DFT results

We ran r2SCAN meta-GGA on an In atom (bonded to 5 O; to 6 O without the defect; 3.61 Å from the defect) at an O vacancy holding two H (charge 0; as two H on metals; the missing O was bonded to 2 In and 2 Zn; nearest metals Zn at 1.8 Å, Zn at 2.0 Å, In at 2.2 Å, Ga at 3.4 Å and Ga at 3.5 Å) in InGaZnO₄ (amorphous, quench rate = 270 K/ps) (remark: not checked against measurements; a learned potential made the glass; includes a lasting rearrangement of the glass; with the core hole its sign may differ) and found that its initial-state indium 1s core-electron binding energy minus its mean value in the film without defects is 0.16 eV and its In 1s binding energy shift without final-state effects, relative to the same atom in the absence of the defect is 0.53 eV.